When SbF3 (orthorhombic, Ama2) is measured, the formation enthalpy is -915.5 kJ/mol (298 K). With r2SCAN+D4, we obtain for SbF3 (space group I-43m) a heat of formation of -2.45 eV per atom.
Calculations on orthorhombic NdRe2B2 (space group Fddd, no. 70) with PBE yield a heat of formation of -0.19 eV per atom.
Calculations on cubic CrSeCl (space group F-43m, no. 216) with PBE yield a heat of formation of -0.82 eV per atom.
Calculations on hexagonal SrCo3Ga2 (space group P6/mmm, no. 191) with r²SCAN yield a heat of formation of -0.07 eV per atom.